First-principles data

B1 barium sulfide, at 0.5 GPa
functional: PBEsol0
theoretical lowest direct band-gap energy E_dir: 4.052 eV
measured: BaS (NaCl structure, Fm-3m) at ambient pressure: smallest direct gap 3.94 eV (2 K, at X)

zinc-blende aluminum arsenide, +1.5% biaxial strain in the (001) plane
functional: PBEsol
theoretical lowest direct band-gap energy E_dir: 1.464 eV
measured: unstrained AlAs (zincblende, F-43m): smallest direct gap 3.03 eV (300 K, excitonic gap, high impurity content, photoluminescence)

HgMgSeTe in Pmm2, orthorhombic
functional: PBE
remark: without LO-TO splitting
highest phonon wavenumber at q = 0 (without LO–TO splitting): 257 cm⁻¹

W3MoSe8 in Pmm2, +1.5% biaxial strain in the (010) plane, other dimensions held
functional: HSEsol
theoretical bandgap energy: 1.28 eV